zinc-blende CdS (F-43m), Sb on S's site by HSE06 (remark: not checked against measurements) → transition level above valence band (+3/+1) 0.46 eV, transition level below conduction band (+3/+1) 1.64 eV, transition level above valence band (+1/0) 0.82 eV, transition level below conduction band (+1/0) 1.29 eV, transition level above valence band (0/-1) 1.28 eV, transition level below conduction band (0/-1) 0.83 eV
bare Ru(0001), ordered monolayer of the amine C12H27N (R-NH2 → RNH2*, R = dodecyl), 4.54 molecules per nm², 2 per cell by BEEF-vdW on rev-vdW-DF2 geometries (remark: this kind of calculation missed its lab check; such changes were mostly too negative) → change in work function on coating -2.78 eV